Calculated properties

Compound & Case & Method & Remark & Result \\
\hline
surface reaction CH3C(CH2)N* + O* ⟶ CH3C(CH)N* + OH* on the Mo(111) slab & - & r2SCAN+rVV10//rev-vdW-DF2 & not checked against measurements & reaction energy relative to isolated adsorbed species, without coadsorbate interactions -0.06 eV \\
reaction Ni(EtCp)2* → Ni(cyclo[C(CHCH3)CHCHCHCH])(EtCp)* + H* on Ni/Si-terminated NiSi(111) & - & optB88-vdW//rev-vdW-DF2 & this method puts whole depositions too far uphill & reaction energy relative to isolated adsorbed species, without coadsorbate interactions -1.55 eV \\
the reaction N2H4* → 2 NH2* on Ru(0001) precovered with 1.9 acac per nm² & 1.59 nm² cell, acac: acetylacetonate & r2SCAN+rVV10//rev-vdW-DF2 & not checked against measurements & reaction energy relative to isolated adsorbed species, without coadsorbate interactions -1.11 eV \\
amorphous HfAl2O5 & reaction Hf-O + HF → Hf-F + H-O of one molecule with one Hf-O bond, at one 2.23 Å bond picked as typical, with the attacked Hf bonded to 5 O, and the leaving O to 1 Al and 2 Hf at angles of 100° and 140° to the bond & rev-vdW-DF2 on r2SCAN+rVV10 geometries & the same calculation in r2SCAN+rVV10 missed its lab check on reaction energies; a learned potential made the glass; other bonds change too; the search is unsure in glasses with a metal; the molecule falls apart with no barrier & reaction energy relative to the gas-phase molecule and the pristine glass (negative = exothermic) 0.44 eV \\
the reaction AlH(CH3)2I* + TiI3* → Al(CH3)2I* + TiHI3* on Al-terminated Al3Ti(110) & - & optB88-vdW//rev-vdW-DF2 & this method puts whole depositions too far uphill; a bond is so stretched that an adsorbate may be little more than its pieces; an adsorbate has partly split & reaction energy relative to isolated adsorbed species, without coadsorbate interactions -0.17 eV \\
reaction Rh(C2H4)(Cp)* → Rh(C2H4)* + (Cp)* on Rh(211) & - & RPBE//rev-vdW-DF2 & this method puts whole depositions too far uphill & reaction energy relative to isolated adsorbed species, without coadsorbate interactions -0.88 eV \\
α-cristobalite SiO2(101) surface with 4.9 Si-H groups per nm² & reaction Si-H* + aniline → Si-NHPh* + H2, surface cell area 1.63 nm² & optB88-vdW//r2SCAN+rVV10 & not checked against measurements & reaction energy before product desorption, relative to the separated reactants -0.90 eV; ΔEr for non-interacting reactants going to non-interacting products -0.82 eV; by-product desorption energy 0.08 eV \\
W(110) (clean surface) & reaction HfCl4 → HfCl3* + Cl* at a full inhibitor layer of dichlorodimethylsilane (bound by SiMe2Cl2 → SiC2H6* + 2 Cl*; 2.0 per nm²), surface cell area 1.48 nm² & r2SCAN+rVV10 & not checked against measurements; the inhibitors move aside, over an unknown barrier & reaction energy before product desorption, relative to the separated reactants -0.90 eV \\